DFT results

According to GLLB-SC, ScGe2SbTe5 [P3m1] has a computed bandgap energy of 0.71 eV.